According to r²SCAN, rhombohedral LaSn$_6$Ru$_3$IrTe$_6$ (space group R$\bar{3}$) has a formation energy of -0.50 eV atom⁻¹.

At the r²SCAN level, rhombohedral KPbTiTaO$_6$ (space group R3m) shows a formation energy of -2.71 eV atom⁻¹.

According to r²SCAN, Cu3Cd (space group P63/mmc) has a formation energy of 0.05 eV atom⁻¹.

At the HSE06 level, tetragonal ThSnNSeI (space group P4/nmm) shows a formation energy of -1.31 eV atom⁻¹.